With EAM (force field), we obtain for TaTiW₂ (space group Pmma) ((2+2) SL) a bulk modulus of 231 GPa.